Computed values

[r²SCAN] VRe in Pm-3m: CIELAB lightness L* = 79, a* = -1, CIE 1976 b* coordinate = 0.00, metric chroma C*ab = 1
[r²SCAN] Heusler Cu2HfAl in Fm-3m: CIELAB lightness L* = 75, a* = 2, CIE 1976 b* coordinate = 15, metric chroma C*ab = 15
[r²SCAN] LaMg2SnN in P4/mmm: CIELAB lightness L* = 73, a* = -2, CIE 1976 b* coordinate = 1, metric chroma C*ab = 2
[r²SCAN] TaAl3 in Pmmn: CIELAB lightness L* = 79, a* = 0.00, CIE 1976 b* coordinate = -1, metric chroma C*ab = 1
[r²SCAN] RhCu2Zn6 in C2/m: CIELAB lightness L* = 83, a* = 0.00, CIE 1976 b* coordinate = 0.00, metric chroma C*ab = 0.00
[r²SCAN+rVV10] La4SbAsS2 in P2/m: CIELAB lightness L* = 59, a* = -3, CIE 1976 b* coordinate = -4, metric chroma C*ab = 5
[r²SCAN] Ca2Ag3 in #64: CIELAB lightness L* = 90, a* = -1, CIE 1976 b* coordinate = 4, metric chroma C*ab = 4
[r²SCAN] LaAu2ZnGa2 in P-3m1: CIELAB lightness L* = 77, a* = 2, CIE 1976 b* coordinate = 2, metric chroma C*ab = 3
[r²SCAN] Pd9Cu2Zn in #123: CIELAB lightness L* = 85, a* = 1, CIE 1976 b* coordinate = 2, metric chroma C*ab = 3
[r²SCAN] BaRhAl11 in C2/m: CIELAB lightness L* = 88, a* = 0.00, CIE 1976 b* coordinate = 1, metric chroma C*ab = 1
[r²SCAN] Sr2MgZn4Ge3 in #115: CIELAB lightness L* = 77, a* = 1, CIE 1976 b* coordinate = -1, metric chroma C*ab = 1
[r²SCAN] Pd7AuAs2 in #139: CIELAB lightness L* = 77, a* = 2, CIE 1976 b* coordinate = 0.00, metric chroma C*ab = 2
[r²SCAN+rVV10] BaAgSn2S4 in #63: CIELAB lightness L* = 64, a* = 0.00, CIE 1976 b* coordinate = -5, metric chroma C*ab = 5
[r²SCAN] CaAg4Zn2Al in #166: CIELAB lightness L* = 85, a* = 3, CIE 1976 b* coordinate = 2, metric chroma C*ab = 4
[r²SCAN] AgPdS4 in #13: CIELAB lightness L* = 63, a* = -4, CIE 1976 b* coordinate = 7, metric chroma C*ab = 8
[r²SCAN] La2Ni4SbAs3 in #115: CIELAB lightness L* = 74, a* = -3, CIE 1976 b* coordinate = 5, metric chroma C*ab = 6
[r²SCAN+rVV10] La8As3Te4S in R-3m: CIELAB lightness L* = 55, a* = -7, CIE 1976 b* coordinate = -6, metric chroma C*ab = 9
[r²SCAN] MgAu3Al in #47: CIELAB lightness L* = 90, a* = 0.00, CIE 1976 b* coordinate = 3, metric chroma C*ab = 3
[r²SCAN] PtCuZn in #44: CIELAB lightness L* = 81, a* = 1, CIE 1976 b* coordinate = 5, metric chroma C*ab = 5
[r²SCAN] bcc Sn in #229: CIELAB lightness L* = 95, a* = -1, CIE 1976 b* coordinate = -2, metric chroma C*ab = 2
[r²SCAN+rVV10] La4GeTe3 in #65: CIELAB lightness L* = 59, a* = -1, CIE 1976 b* coordinate = 1, metric chroma C*ab = 1
[r²SCAN] Zr4CP2N in #164: CIELAB lightness L* = 74, a* = 1, CIE 1976 b* coordinate = 0.00, metric chroma C*ab = 1
[r²SCAN] LaMgAu2Ga in #119: CIELAB lightness L* = 79, a* = 3, CIE 1976 b* coordinate = 8, metric chroma C*ab = 9
[r²SCAN] CaY3Si8 in #115: CIELAB lightness L* = 81, a* = -1, CIE 1976 b* coordinate = 5, metric chroma C*ab = 5
[r²SCAN] Zr2Pt2In in #127: CIELAB lightness L* = 77, a* = -1, CIE 1976 b* coordinate = 2, metric chroma C*ab = 2
[r²SCAN] Hf2Rh3Al in P-3m1: CIELAB lightness L* = 70, a* = 5, CIE 1976 b* coordinate = 2, metric chroma C*ab = 5
[r²SCAN] Zr4C2PS in P-6m2: CIELAB lightness L* = 69, a* = 8, CIE 1976 b* coordinate = -4, metric chroma C*ab = 8
[r²SCAN] La2NiPt3Zn4 in #115: CIELAB lightness L* = 78, a* = 6, CIE 1976 b* coordinate = 4, metric chroma C*ab = 7
[r²SCAN] Sc2FeB6 in Pbam: CIELAB lightness L* = 75, a* = -1, CIE 1976 b* coordinate = 1, metric chroma C*ab = 2
[r²SCAN] Y3MgCo2 in #123: CIELAB lightness L* = 76, a* = 0.00, CIE 1976 b* coordinate = 0.00, metric chroma C*ab = 1
[r²SCAN] Mo2CoPt in #47: CIELAB lightness L* = 84, a* = 1, CIE 1976 b* coordinate = 2, metric chroma C*ab = 2
[r²SCAN] LaRhZn in #12: CIELAB lightness L* = 76, a* = 2, CIE 1976 b* coordinate = -1, metric chroma C*ab = 2